Computed values

LaYO$_3$ (R-3, no. 148), ε$_{biax}$ = -0.75% in the (11-20) plane | r2SCAN | CBM effective mass 0.65 m0
Ac2SeH4 (R-3m) | PBEsol | CBM effective mass 0.48 m0
NiAu$_3$In (I4mm, no. 107), ε$_{biax}$ = +1% in the (100) plane | AM05 | theoretical band gap 0.0 eV
PtCu (P213) | r2SCAN+rVV10 | density of states within about 0.2 eV of the Fermi energy 0.693 states/eV per atom